Calculated properties

Y5Ni6 [Cmmm, No. 65] | DFT-r2SCAN | nearest neighbours (Ni–Ni) 2.27 Å | nearest neighbours (Y–Ni) 2.78 Å
C10H12Br4N2Pb [C2/m, No. 12] | r2SCAN+rVV10 shifted to the HSE06 gap | calculated onset above band gap 0.13 eV | onset of direct absorption at 10 per μm 2.63 eV | direct absorption at 589 nm 2.1 per μm | efficiency of an ideal solar cell 0.5 μm thick by direct absorption 22.0 %
CuAl2Cl8 [P21/c] | r2SCAN+U+rVV10 | field gradient Vzz (Cu) -15.9 ×10²¹ V/m² | field gradient's asymmetry (Cu) 0.00 | quadrupole coupling size (Cu) 84.4 MHz | highest NQR line (Cu) 42.2 MHz | field gradient Vzz (Al) 2.43 ×10²¹ V/m² | field gradient's asymmetry (Al) 0.89
K2H2P2O6·2H2O [P2_1/c, No. 14] | DFT-r2SCAN | electron density of states mass 1.0 m_e | effective density of conduction states at 300 K 2.7e+19 per cm³ | distance to the next conduction band 0.21 eV | hole mass 8.1 m_e | hole density of states mass 14 m_e | effective density of valence states at 300 K 1.4e+21 per cm³
Rh14CuZn [P4/mmm, No. 123] | DFT-r2SCAN | colour CIELAB (L*) 91 | colour CIELAB (a*) 1 | colour CIELAB (b*) 3 | colour CIELAB (C*) 4
K2SrPbF8 [P2/m, No. 10] | DFT-r2SCAN | mean Bader basin volume (K) 18.6 Å³ | mean Bader basin volume (Sr) 17.1 Å³ | mean Bader basin volume (Pb) 12.8 Å³ | mean Bader basin volume (F) 15.4 Å³
Ac2Ta2O7Cl2 [C2/m, No. 12] | r2SCAN shifted to the HSE06 gap | onset of direct absorption at 1 per μm 4.74 eV | calculated onset above band gap 0.31 eV | onset of direct absorption at 10 per μm 5.51 eV | direct absorption at 589 nm 0.00 per μm | efficiency of an ideal solar cell 0.5 μm thick by direct absorption 0.0 %
In2TiO5 [Cmcm, No. 63] | DFT-r2SCAN | electron density of states mass 1.4 m_e | effective density of conduction states at 300 K 4.1e+19 per cm³ | distance to the next conduction band 0.00 eV | hole mass 1.8 m_e | hole density of states mass 4.4 m_e | effective density of valence states at 300 K 2.3e+20 per cm³
CaMgPd2Ge2 [P-3m1, No. 164] | DFT-r2SCAN | elastic constant (C11) 170 GPa | elastic constant (C12) 74.8 GPa | elastic constant (C13) 38.5 GPa | elastic constant (C33) 105 GPa | elastic constant (C44) 27.8 GPa | elastic constant (C14) 15.1 GPa
BaZn6Ga12 [R-3m] | DFT-r2SCAN | mean Bader basin volume (Ba) 27.2 Å³ | mean Bader basin volume (Zn) 16.8 Å³ | mean Bader basin volume (Ga) 19.4 Å³
C8H18N2NiP2S2 [P2_1/c, No. 14] | r2SCAN+rVV10 | volume 10.4 Å³/atom
CuPtO4 [I4_1md, No. 109] | DFT-r2SCAN | sizes of spin moments (with spin-orbit coupling, Cu) 0.82 μB | sizes of spin moments (with spin-orbit coupling, Pt) 0.26 μB | net spin moment (with spin-orbit coupling) 0.88 μB per formula unit